Simulation summary

the magnesium cadmium zinc oxide MgCd2ZnO4 (space group P3m1, no. 156) was studied in PBEsol, where its volume equals 14.0 Å³ per atom.